Calculated properties

Q: What does HSE06 (partly with r²SCAN force constants) + T-matrix give for the Sc_In defect in rhombohedral ZnInGaO4 (indium gallium zinc oxide) (#160) (ordered structure, neutral charge state) (remark: not checked against measurements; the real, disordered material conducts heat much less well)?
A: The lowest resonant phonon-scattering frequency, sharp or broad, from the scattering phase shifts is 3.3 THz.

Q: What does r²SCAN + T-matrix give for La on Be's site in wurtzite BeO (P63mc) (charge +1) (remark: not checked against measurements; the defect's scattering is probably a little low; a charged defect's resonance can depend on the cell's size)?
A: The lowest resonant phonon-scattering frequency, sharp or broad, from the scattering phase shifts is 2.7 THz.

Q: What does r²SCAN + T-matrix give for Y on C's site in 4H-SiC (P63mc) (4H polytype, quasi-cubic (k) C site, charge +3, Y relaxed off the site, like an interstitial beside a vacancy) (remark: not checked against measurements; the defect's scattering is probably a little low; a charged defect's resonance can depend on the cell's size)?
A: The lowest resonant phonon-scattering frequency, sharp or broad, from the scattering phase shifts is 3.9 THz.

Task: estimate the r²SCAN + T-matrix result for the Cu_Hf defect in monoclinic hafnium oxide (spin-1/2 defect with net charge -2, Cu in an off-center position) (remark: not checked against measurements; the defect's scattering is probably a little low; a charged defect's resonance can depend on the cell's size; leaves out scattering by the defect's spin or reorientation; the host's anharmonic force constants fit less well than usual).
Answer: lowest resonant phonon-scattering frequency, sharp or broad, from the scattering phase shifts 3.0 THz

Q: What does HSE06 (partly with r²SCAN force constants) + T-matrix give for the O_C defect in diamond (carbon) (charge-neutral, N↑ − N↓ = 2) (remark: not checked against measurements; leaves out scattering by the defect's spin or reorientation; from a small supercell, whose images affect the defect strongly)?
A: The lowest resonant phonon-scattering frequency, sharp or broad, from the scattering phase shifts is 13 THz.

Q: What does r²SCAN + T-matrix give for interstitial Fe in cubic BAs (F-43m) (neutral, 2 unpaired electrons) (remark: not checked against measurements; leaves out scattering by the defect's spin or reorientation)?
A: The lowest resonant phonon-scattering frequency, sharp or broad, from the scattering phase shifts is 4.9 THz.

Task: estimate the HSE06 (partly with r²SCAN force constants) + T-matrix result for the Au_In defect in ZB indium arsenide (charge-neutral, N↑ − N↓ = 2) (remark: not checked against measurements; leaves out scattering by the defect's spin or reorientation; from a small supercell, whose images affect the defect strongly).
Answer: lowest resonant phonon-scattering frequency, sharp or broad, from the scattering phase shifts 1.0 THz

Q: What does r²SCAN + T-matrix give for the H_i defect in zinc-blende aluminum arsenide (in the q = +1 charge state) (remark: not checked against measurements; the defect's scattering is probably a little low; a charged defect's resonance can depend on the cell's size; rough, as an atom is too loosely held to be harmonic)?
A: The lowest resonant phonon-scattering frequency, sharp or broad, from the scattering phase shifts is 1.9 THz.

Q: What does HSE06 (partly with r²SCAN force constants) + T-matrix give for the Y_Si defect in beta-silicon nitride (#176) (in the q = -1 charge state) (remark: not checked against measurements; the defect's scattering is probably a little low; a charged defect's resonance can depend on the cell's size; this method makes the pure crystal's conductivity far too high)?
A: The lowest resonant phonon-scattering frequency, sharp or broad, from the scattering phase shifts is 2.9 THz.

Q: What does PBEsol (partly with r²SCAN force constants) + T-matrix give for phosphorus vacancies in zinc-blende boron phosphide (#216) (in the q = +1 charge state) (remark: not checked against measurements; from a small supercell, whose images affect the defect strongly; a lower structure may have been missed; this charge state may not be the stable one)?
A: The lowest resonant phonon-scattering frequency, sharp or broad, from the scattering phase shifts is 8.8 THz.

Task: estimate the r²SCAN + T-matrix result for a vacancy on O's site in beta-Ga2O3 (C2/m) (threefold (two tetrahedral Ga neighbors) O site, neutral) (remark: not checked against measurements; a lower structure may have been missed; this charge state may not be the stable one).
Answer: lowest resonant phonon-scattering frequency, sharp or broad, from the scattering phase shifts 3.4 THz

Task: estimate the PBEsol (partly with r²SCAN force constants) + T-matrix result for the O_i defect in cubic aluminum antimonide (zero net charge) (remark: not checked against measurements; from a small supercell, whose images affect the defect strongly; rough, as an atom is too loosely held to be harmonic).
Answer: lowest resonant phonon-scattering frequency, sharp or broad, from the scattering phase shifts 0.71 THz

Task: estimate the r²SCAN + T-matrix result for the H_i defect in B3 aluminum phosphide (in the q = -1 charge state) (remark: not checked against measurements; the defect's scattering is probably a little low; a charged defect's resonance can depend on the cell's size).
Answer: lowest resonant phonon-scattering frequency, sharp or broad, from the scattering phase shifts 2.2 THz

Task: estimate the r²SCAN + T-matrix result for interstitial Na in diamond-cubic Ge (Fd-3m) (charge +1) (remark: not checked against measurements).
Answer: lowest resonant phonon-scattering frequency, sharp or broad, from the scattering phase shifts 3.8 THz